Calculated properties

| Crystal | Method | Remark | log10(k_des/s⁻¹) at 200 °C | log10(k_des/s⁻¹) at 300 °C | log10(k_des/s⁻¹) at 400 °C |
|---|---|---|---|---|---|
| SiCl₃CH₃_ads on copper (111) | detailed balance with unit sticking on r2SCAN+rVV10//rev-vdW-DF2 | the same calculation in rev-vdW-DF2 missed its lab check on binding energies | 10.8 | 11.6 | 12.2 |
| Si₃H₈(ads) on Si-terminated MoSi₂(112), tetragonal phase | detailed balance with unit sticking on r2SCAN+rVV10//rev-vdW-DF2 | the same calculation in rev-vdW-DF2 missed its lab check on binding energies | 11.4 | 12.2 | 12.7 |
| SiCl₃OCH(CH₃)₂ on the silicon-terminated (021) surface of C49-phase TiSi₂ (lattice parameters a < c < b) | detailed balance with unit sticking on optB88-vdW//rev-vdW-DF2 | the same calculation in rev-vdW-DF2 missed its lab check on binding energies | 10.2 | 11.3 | 12.1 |
| adsorbed cyclo-CH(CH₂CH₃)CH₂CH₂CH₂CH₂CH₂ on the (111) surface of molybdenum | detailed balance with unit sticking on r2SCAN+rVV10//rev-vdW-DF2 | the same calculation in rev-vdW-DF2 missed its lab check on binding energies | 6.8 | 8.5 | 9.6 |